{"compound": "NaGe2N3", "space_group": "Cmc2_1", "method": "HSE06 hybrid DFT", "computed min. direct gap [eV]": 4.13, "computed band gap in the presence of spin-orbit coupling [eV]": 4.00}
{"compound": "WBa2O2N2", "space_group": "Pnma", "method": "r2SCAN meta-GGA", "magnetic moment per atom [Bohr magnetons per atom]": 0.00}
{"compound": "HfNTe", "space_group": "C2/c", "method": "HSEsol", "computed min. direct gap [eV]": 1.43, "computed band gap in the presence of spin-orbit coupling [eV]": 0.59, "D_calc [g/cc]": 8.54, "formation energy with respect to competing phases [meV/atom]": 70}
{"compound": "Y2Te2S", "space_group": "R-3m", "system": "H in an interstitial position", "method": "r2SCAN+rVV10, against HSE06's band edges", "donor ionization energy [eV]": 0.64, "acceptor ionisation energy (EA − EV) [eV]": 0.47, "depth of the defect's deepest level from the nearer band edge [eV]": 0.47, "ΔE_form(H_i, q = +1) at the VBM [eV]": 0.76}
{"compound": "α-Al2O3", "space_group": "R-3c", "system": "neutral O vacancy", "method": "HSE06 hybrid DFT", "vacancy-induced change in total magnetic moment [μ_B]": 0.00}
{"compound": "Nb3AgS6", "space_group": "P6_3/mcm", "system": "(0001) slab", "method": "r2SCAN meta-GGA", "electron work function [eV]": 4.54}
{"compound": "NdLa2O4", "space_group": "P3m1", "method": "r2SCAN meta-GGA", "remark": "4f moments left out; the magnetic order is undecided", "maximum local magnetic moment [μ_B]": 0.12, "Js [T]": 0.08}
{"compound": "Ba3Ge2Si2Te", "space_group": "Cm", "system": "neutral missing Te atom, at the Te-rich extreme", "method": "r2SCAN+rVV10", "ΔEf [eV]": 3.91}
{"compound": "AlNi14Hf", "space_group": "P4/mmm", "method": "r2SCAN meta-GGA", "enthalpy of formation [eV atom⁻¹]": -0.17}
{"compound": "BiCuK2", "space_group": "Cmcm", "method": "HSE06 with spin-orbit coupling", "computed VBM–CBM gap [eV]": 1.10}
{"compound": "Sc4Au3AgO8", "space_group": "R-3m", "method": "HSE06 hybrid DFT", "computed band gap in the presence of spin-orbit coupling [eV]": 2.77, "D_calc [g/cc]": 7.56, "formation energy with respect to competing phases [meV/atom]": 4}
{"compound": "MgK2SiTe4", "space_group": "I-42m", "system": "missing Te atom", "method": "the study of a defect in HSE06 (with r2SCAN's lattice and size correction)", "depth of the defect donor level from the conduction band edge (HSE06 hybrid functional) [eV]": 1.03, "HSE06-calculated depth of the deepest anion vacancy defect level, measured from the nearer of the VBM and CBM [eV]": 1.03}
{"compound": "GaS", "space_group": "C2/m", "method": "r2SCAN+rVV10", "enthalpy of formation [eV atom⁻¹]": -0.74, "measured": "GaS (P63/mmc): formation enthalpy -196 kJ/mol"}
{"compound": "As2O5", "space_group": "C2/c", "method": "DD-RSH-CAM with spin-orbit coupling", "computed VBM–CBM gap [eV]": 5.44}
{"compound": "Mg2As2O7", "space_group": "P2_1/c", "method": "r2SCAN meta-GGA", "D_calc [g/cc]": 3.96, "formation energy with respect to competing phases [meV/atom]": -4, "cohesive energy (E_coh) [eV atom⁻¹]": 4.69, "measured": "Mg2As2O7 (thortveitite type, C2/m): density 4.004 g/cm³ (X-ray density)"}
{"compound": "SrLa2Cu2O7", "space_group": "I4mm", "system": "(001) surface", "method": "r2SCAN meta-GGA", "remark": "may be polar", "surface energy γ [J m⁻²]": 1.03}
{"compound": "KNaGa2Ti4O12", "space_group": "P21/m", "system": "(001) surface", "method": "r2SCAN+rVV10", "ionisation energy I at the semilocal level [eV]": 5.15, "semilocal electron affinity χ = E_vac − EC [eV]": 1.60}
{"compound": "ZnBeGe2N4", "space_group": "Pc", "method": "r2SCAN meta-GGA", "V/N [Å³ per atom]": 10.2}
{"compound": "Al2CS", "space_group": "P-3m1", "method": "r2SCAN+rVV10", "incompressibility [GPa]": 60}
{"compound": "Cu2MgCaP2", "space_group": "P-3m1", "method": "r2SCAN+rVV10", "enthalpy of formation [eV atom⁻¹]": -0.75}
{"compound": "Chevrel-phase Mo3MgSe4", "space_group": "P-1", "system": "(100) slab", "method": "r2SCAN meta-GGA", "ionization potential (IP) [eV]": 4.43}
{"compound": "orthorhombic SiSe2", "method": "r2SCAN+rVV10", "magnetic moment per atom [Bohr magnetons per atom]": 0.00}
{"compound": "Al2GeSb2SiO12", "space_group": "Cmm2", "method": "r2SCAN+rVV10", "D_calc [g/cc]": 5.70, "formation energy with respect to competing phases [meV/atom]": 26, "cohesive energy (E_coh) [eV atom⁻¹]": 5.51}
{"compound": "ScNi4Si", "space_group": "Cmmm", "system": "(021) surface, no spin", "method": "DFT (PBEsol)", "surface energy γ [J m⁻²]": 2.37}
{"compound": "Mg3PN", "space_group": "Pnma", "method": "HSE06 hybrid DFT", "computed VBM–CBM gap [eV]": 2.37}
{"compound": "Be4CuPt3", "space_group": "Im-3m", "system": "(211) slab", "method": "r2SCAN meta-GGA", "surface energy γ [J m⁻²]": 1.89}
{"compound": "Pb5La8Sb", "space_group": "I-4", "method": "r2SCAN+rVV10", "magnetic moment per atom [Bohr magnetons per atom]": 0.00}
{"compound": "Ti3N2S3", "space_group": "Cmcm", "method": "HSE06 hybrid DFT", "computed VBM–CBM gap [eV]": 1.99}
{"compound": "Ga2AlF7", "space_group": "Cmcm", "method": "HSE06 hybrid DFT", "computed min. direct gap [eV]": 5.01, "computed band gap in the presence of spin-orbit coupling [eV]": 5.01}
{"compound": "Mo9Be4Li7Si14N36", "space_group": "Cm", "method": "r2SCAN+rVV10", "magnetic moment per atom [Bohr magnetons per atom]": 0.00}
{"compound": "AgInGeS4", "space_group": "Pna21", "method": "r2SCAN meta-GGA", "computed VBM–CBM gap [eV]": 1.94}
{"compound": "ordered Cd0.5Zn0.5Te", "space_group": "I-42d", "method": "r2SCAN+rVV10", "V/N [Å³ per atom]": 31.2}